First-principles data

| Compound | Space group | Theory | Remark | Formation energy [eV/atom] |
|---|---|---|---|---|
| rhombohedral BaB2PbO6 | R-3 | DFT-PBEsol | - | -2.21 |
| cubic V-Al-Sn compound V6AlSn | Pm-3 | DFT (LDA) | doubtful | -0.11 |
| trigonal zinc indium antimonide Zn2InSb2 | P-3m1 | r2SCAN+SOC | - | -0.04 |
| rhombohedral cadmium zinc tin oxide CdZn3SnO6 | R3m | TPSS | doubtful: it includes the strain energy of another functional's geometry | -1.35 |
| orthorhombic Zr-Ag-Au-Zn compound Zr2AgAuZn4 | Amm2 | BLYP | doubtful: it includes the strain energy of another functional's geometry | -0.23 |
| L12 Co3Ta | - | DFT-PBEsol | - | -0.27 |
| trigonal barium calcium ruthenium selenide Ba3CaRu2Se9 | P-3m1 | DFT (LDA) | doubtful: it includes the strain energy of another functional's geometry | -0.93 |
| trigonal titanium tin selenide Ti4SnSe10 | P-3m1 | rev-vdW-DF2 | - | -0.96 |
| tetragonal Fe-Ga-Al compound FeGaAl | P42/mmc | DFT-PBEsol | not the ground state | -0.26 |
| InB6N4Sb3 | Imm2 | DFT-PBEsol | - | 0.51 |
| triclinic C11H24Cl6Al2Te2 | P-1 | PET-MAD-S 1.6 (machine-learned potential) | doubtful: it includes the strain energy of another functional's geometry | -0.42 |
| tetragonal Cu-Zn-Ga compound Cu5Zn2Ga | I4/mmm | DFT (r2SCAN) | - | -0.10 |